Crystal & Space group & System & Method & Remark & Result \\
\hline
aqueous conversion of [Ce(C2H5O7P2)(OH)(H2O)5]⁻ (square antiprismatic, doublet, ligand bound by 2 phosphoryl O, protonated at alcohol O and phosphoryl O) to [Ce(C2H5O7P2)(OH)(H2O)3]⁻ (octahedral, doublet, ligand bound by 2 phosphoryl O, protonated at alcohol O and phosphoryl O) & - & balanced by liquid water; ligand, in any protonation state: 1-hydroxyethane-1,1-diphosphonate & PBE0-D3(BJ)/SMD//B3LYP-D4 with no outer waters & not checked against measurements & standard Gibbs energy change at 25 °C -16.8 kJ mol⁻¹ \\
isolated system of one neutral cadmium atom and one neutral iodine atom & - & lowest electronic state found, classical scattering, repulsive part of the potential, vs. center-of-mass energy & scalar-relativistic ωB97M-V & not checked against measurements & MTCS at 100 eV 5.55 Å²; MTCS at 300 eV 3.63 Å²; MTCS at 1000 eV 2.07 Å²; MTCS at 3000 eV 1.11 Å² \\
Au_6 cluster on monolayer MoS2 & - & lowest total energy among the structures sampled, no cluster-surface reaction & DFT (PBEsol) & the same calculation in r2SCAN+rVV10 missed its lab check & −E_form per atom of the adsorbed cluster, relative to isolated adatoms (positive = stable) 1.55 eV; energy cost of splitting off one atom as an isolated adatom 2.36 eV; E_form per atom (vs. bulk metal) 1.20 eV; cluster binding energy per atom with respect to atoms in vacuum (> 0 if bound) 2.54 eV; energy cost of dividing into two surface-bound clusters with 4 and 2 atoms 1.85 eV; energy cost of dividing into two surface-bound clusters with 3 and 3 atoms 2.61 eV \\
wurtzite AlN & P63mc & oxygen incorporated on the nitrogen sublattice, spin-1/2 center with charge 0, near-Cs symmetry & DD-PBE0 on HSE06 geometries & this charge is never the stable one & spin population summed over all Al atoms 0.59 electrons; spin population summed over all N atoms 0.30 electrons; spin population summed over all O atoms 0.11 electrons \\
amorphous In-Zn oxide (In:Zn = 1:1) & - & Zn atom (with a share of the trapped electrons; neighbours O at 1.97, 2.03 and 2.11 Å; nearest metal In at 2.73 Å; 2.41 Å from the defect) at interstitial H (charge -1; as a hydroxyl; nearest metals Zn at 2.4 Å, Zn at 2.5 Å, In at 2.5 Å, In at 2.6 Å and In at 2.7 Å) & HSE06 ΔSCF on r²SCAN geometries & not checked against measurements; a learned potential made the glass; it may ionize in a larger cell; metals trap two of the electrons, and in HSE06 such forms are almost never as stable as charge +1; includes a lasting rearrangement of the glass; without the cell's charged background, about 0.2 eV higher per unit of positive charge & Zn 2p core-level shift (CLS) from the mean Zn binding energy in the pristine film -0.17 eV \\
RhHg2 & P4/mmm & r2SCAN structure & r²SCAN + spin-orbit coupling + Boltzmann transport with a constant mean free path & not checked against measurements & orbital MR (B ⊥ I, Bλ = 100 T nm, three-axis average) 0.74 %; orbital MR (B ⊥ I, Bλ = 1000 T nm, three-axis average) 21 %; three-axis-averaged longitudinal orbital magnetoresistance at Bλ = 100 T·nm 0.20 %; three-axis-averaged longitudinal orbital magnetoresistance at Bλ = 1000 T·nm 6.9 % \\
amorphous HfO2 surface with an OH density of 6.7 nm⁻² & - & reaction [C2H3O2]* + Hf(OtBu)4 → OtBu* + [C2H3O2]Hf(OtBu)3* (Hf(OtBu)4 = tetrakis(tert-butoxo)hafnium) at a full inhibitor layer of acetic acid (bound by AcOH + OH* → C2H3O2* + H2O; 6.7 per nm²), 1.19 nm² supercell & rev-vdW-DF2//r²SCAN+rVV10 & not checked against measurements; from a constrained structure, not a true saddle; one patch of a glass that a learned potential made; other bonds change too & saddle-point energy relative to the isolated reactants 1.16 eV \\
amorphous Al2O3 with 7.2 F per nm² & - & reaction Al* + F* + Al(CH3)3(g) → Al(CH3)* + AlF(CH3)2(g) at a top Al atom (originally bonded to 2 O and 2 F), 1.11 nm² cell & HSE06-D3(BJ)//r²SCAN+rVV10 & not checked against measurements; one patch of a glass that a learned potential made; the surface is metastable, as it has a lower form & ligand-uptake reaction energy -0.29 eV \\
the aqueous reaction SiF2(SiH3)2 + HOCl → HCl + SiF2(SiH3)(OSiH3) & - & undissociated molecules at 1 mol/L in pure water, no explicit solvent & DLPNO-CCSD(T)/CBS//B3LYP-D4 plus ωB97M-V/SMD solvation & checked against only a few measurements & ΔG_rxn at 25 °C -470.2 kJ mol⁻¹ \\
wurtzite AlN in which Ca replaces 4.17% of the cations and O replaces 4.17% of the anions & - & 0 GPa, one Al46Ca2N46O2 quasirandom supercell, spatially uniform +P to −P switching through P6_3/mmc & DFT (r2SCAN) & the same calculation in r2SCAN+rVV10 missed its lab check; real films switch at far lower fields & theoretical intrinsic coercivity from the steepest slope of the polarization-reversal path, forward 29.6 MV/cm; backward-switching intrinsic E_c, from the steepest gradient of the energy–polarization path 30.2 MV/cm \\
CoSi2 & Fm-3m & ruthenium incorporated on the cobalt sublattice & RPBE + defect scattering theory & not checked against measurements & dρ_0/dc (c → 0) 5.68 μΩ cm per at.% \\
one Au atom on free-standing monolayer 1H-WS2 with two neighbouring S vacancies in the upper face & - & where it lands from below & r²SCAN+rVV10 & this method missed its lab check & atom height above the monolayer mid-plane -3.84 Å \\
isolated system of one neutral niobium atom and one neutral rhenium atom & - & Φ = V/V_C, with V_C the bare-nucleus Coulomb repulsion, lowest electronic state found & scalar-relativistic r²SCAN & not checked against measurements & screening function χ at an internuclear separation of 0.8 Å 0.0112; screening function χ at an internuclear separation of 0.9 Å 0.00747; screening function χ at an internuclear separation of 1 Å 0.00492 \\
calcium- and titanium-codoped wurtzite GaN, with 25% and 25% of cation sites occupied, respectively & - & zero stress, one Ga24Ca12Ti12N48 special quasirandom structure (SQS), single-domain & hybrid DFT (HSE06) & not checked against measurements & piezoelectric tensor component e33 1.40 C/m²; piezoelectric tensor component e31 -0.43 C/m²; piezoelectric tensor component e15 -0.23 C/m²; effective thin-film piezoelectric coefficient e31,f -1.19 C/m² \\
amorphous SiO2 surface with an OH density of 4.1 nm⁻² & - & reaction O-H* + ZrCp(NMe2)3 → O-Zr(NMe2)3* + CpH (ZrCp(NMe2)3 = (cyclopentadienyl)tris(dimethylamido)zirconium), 1.45 nm² supercell & HSE06-D3(BJ)//r²SCAN+rVV10 & r2SCAN+rVV10 missed its lab check on barriers; a lower path may exist; one patch of a glass that a learned potential made; the saddle may be that of another motion; the slab has a lower form & activation energy from the adsorbed state 1.43 eV; saddle-point energy relative to the isolated reactants 0.04 eV \\
c-BN & - & phosphorus incorporated on the nitrogen sublattice, BTE-RTA at 300 K, neutral defect density of 1e20 cm^-3 & PBEsol (partly with r²SCAN force constants) + T-matrix and Boltzmann transport & the same calculation in r2SCAN missed its lab check & phonon frequency at 50% thermal conductivity accumulation 7.6 THz; phonon mean free path Λ corresponding to a normalized cumulative thermal conductivity of 50% 430 nm \\
the reaction N2H4* → 2 NH2* on Ir(211) & - & - & optB88-vdW//rev-vdW-DF2 & not checked against measurements & surface reaction energy ΔE, each adsorbate in its own cell -2.44 eV \\
oxidation of the Si–Ge linkage in the SiGe model compound SiH2(OH)–Ge(GeH3)3 with AcOOH in H2O & - & microsolvated by 3 additional H2O, c(etchant) = 1 mol/L, oxidation in multiple steps & r²SCAN-D4/SMD//B3LYP-D4 & this method missed its lab check & G_rel of the reactant complex (RC) at 25 °C, with the infinitely separated reactants set to zero 15.9 kJ mol⁻¹; ΔG of the first intermediate (adduct) vs. separated reactants at 25 °C 56.1 kJ mol⁻¹; ΔG of the second intermediate vs. separated reactants (adduct, 25 °C) 33.6 kJ mol⁻¹; Gibbs energy of the third transition state relative to the separated reactants (Si-O forms, Ge-O forms, Si-Ge breaks and O-O breaks, 25 °C) 34.4 kJ/mol; free energy of the product complex with respect to the isolated reactants at 25 °C -417.2 kJ mol⁻¹ \\
the gas-phase reaction HfCpCl3 + Si(OH)(OSiH3)3 → HfCp(OH)Cl2 + SiCl(OSiH3)3 & - & second reactant: a molecular model of a lone silanol; surface modeled: silica & ωB97M-V//ωB97X-D3(BJ) & not checked against measurements & enthalpy of reaction at 298 K 38.5 kJ mol⁻¹; Gibbs free energy of reaction at 100 °C and 1 bar 36.9 kJ mol⁻¹; Gibbs free energy of reaction at 200 °C and 1 bar 36.4 kJ mol⁻¹; Gibbs free energy of reaction at 300 °C and 1 bar 35.8 kJ mol⁻¹; Gibbs free energy of reaction at 400 °C and 1 bar 35.1 kJ mol⁻¹ \\
a-InGaZnO4 cooled at a rate of 3 × 10¹² K/s & - & O atom (bonded to 1 In, 1 Ga and 1 Zn; to 1 In, 2 Ga and 1 Zn without the defect; 3.65 Å from the defect) at an O vacancy (charge +2; the missing O was bonded to 1 In, 1 Ga and 2 Zn; nearest metals Zn at 1.8 Å, Zn at 1.8 Å, Ga at 2.7 Å, In at 3.0 Å and Zn at 3.0 Å) & DFT (r2SCAN) & not checked against measurements; a learned potential made the glass; includes a lasting rearrangement of the glass; without the cell's charged background, about 0.2 eV higher per unit of positive charge; with the core hole its sign may differ & O 1s binding energy shift without final-state effects, relative to the O average in the defect-free film 0.43 eV; initial-state O 1s core-level binding energy shift relative to the same atom in the defect-free structure -0.04 eV \\
H-covered Si(001)-2×1, with one Ge atom just under the site & - & reaction H(g) + H* → H2(g) (abstraction by a radical) at a surface Si atom, 2.36 nm² surface cell & r²SCAN+rVV10 & not checked against measurements & ΔE_rxn from the separated reactants to the separated products -1.16 eV; energy of the adsorbed products relative to the separated reactants, before desorption -1.18 eV; desorption energy of the volatile product 0.02 eV \\
one Al atom on free-standing monolayer 1T-TiS2 with one S vacancy in the upper face & - & - & HSE06+rVV10 on r²SCAN+rVV10 geometries & the same calculation in r2SCAN+rVV10 missed its lab check & transition-state energy for penetration relative to the free atom -1.60 eV; energy of the penetration transition state referenced to the adatom on the pristine sheet 1.45 eV \\
polar orthorhombic (Pca21) Hf0.5Zr0.5O2 with Ge on 6.25% of the cation sites & - & stress-free, one quasi-random Hf15Zr15Ge2O64 cell, uniform polarization reversal through the tetragonal structure & DFT (r2SCAN) & the same calculation in r2SCAN+rVV10 missed its lab check; real films switch at far lower fields & theoretical intrinsic coercivity from the steepest slope of the polarization-reversal path, forward 8.0 MV/cm; backward-switching intrinsic E_c, from the steepest gradient of the energy–polarization path 7.6 MV/cm \\
amorphous TiO2 surface with an OH density of 4.1 nm⁻² & - & MoO2Cl2 adsorbed, 1.46 nm² supercell & rev-vdW-DF2//r²SCAN+rVV10 & not checked against measurements; one patch of a glass that a learned potential made & energy change on adsorption of the intact molecule (negative if bound) -1.07 eV \\
B_Si defect 0.6 Å beneath the Ni-terminated (100) surface of δ-Ni2Si & - & lattice constants ordered b < a < c & r²SCAN+rVV10 on rescaled rev-vdW-DF2 geometries & the same calculation in rev-vdW-DF2 missed its lab check on pure metals; the clean slab may be magnetic & substitutional incorporation energy (B source: gaseous BH3 minus 3/2 H2, Si sink: crystalline Si) 0.52 eV \\
fluorinated β-Ga2O3(010), with 11.6 F per nm² & - & reaction Ga* + 3 F* + 2 Ga(NMe2)3(g) → Ga vacancy + 3 GaF(NMe2)2(g) at a top Ga atom (originally bonded to 3 F and 2 O), 1.37 nm² cell & ωB97M-V//r²SCAN+rVV10 & r2SCAN+rVV10 missed its lab check on which materials etch; the surface is metastable, as it has a lower form & overall energy of reaction per atom etched 4.23 eV \\
splitting of surface-bound Si2H6 into 2 surface-bound SiH3 fragments on silicon-terminated Mo5Si3(110) & - & - & harmonic transition-state theory on r²SCAN+rVV10//rev-vdW-DF2 & the same calculation in rev-vdW-DF2 missed its lab check on barriers; it probably has a faster way to split; a reactant or product has no intact minimum & log10 of the reverse reaction rate per site in s⁻¹ at unit coverages and 300 °C -2.3 \\
Si(001) 2x1 (rest of the surface covered with Cl) & - & reaction BCl3(g) → BCl2* + Cl* (dissociative adsorption) at the two atoms of one dimer (bare Si and bare Si), 2.36 nm² supercell & r²SCAN+rVV10 & its k-points omit Γ, so the gap may be too wide & ε_HOMO of the starting slab relative to the vacuum level -6.06 eV; lowest unoccupied orbital energy of the unreacted slab on the vacuum scale -4.90 eV \\
adsorbed CHF3 on clean RuAl(110) & - & undissociated, 1.00 molecules/nm² & r²SCAN+rVV10 & - & shortest interfacial F-Ru bond, adsorbate F to substrate Ru 2.72 Å; largest change in C-F bond length on adsorption 0.019 Å; largest change in C-H bond length on adsorption 0.004 Å \\
isolated system of one neutral rhodium atom and one neutral tungsten atom & - & zero of energy at infinitely separated atoms, lowest electronic state obtained & scalar-relativistic MP2 & not checked against measurements; lacks spin-orbit coupling, which matters here; less sure, as one determinant describes the pair poorly & interaction energy at a separation of 2 Å -3.932 eV \\
gas-phase reaction [GaH2Cl]2 → 2 GaH2Cl & - & - & PBE0-D3(BJ) & not checked against measurements & heat of dissociation at 298 K 108.1 kJ mol⁻¹; molar reaction entropy Δ_rS_m at 298 K and 1 bar 159 J/(mol K) \\
gaseous MoCl3Br2 & - & name: dibromotrichloromolybdenum & ωB97M-V//ωB97X-D3(BJ) & a ground state's spin is unsure & ΔE_relax (cation, neutral geometry → cation geometry) -0.10 eV \\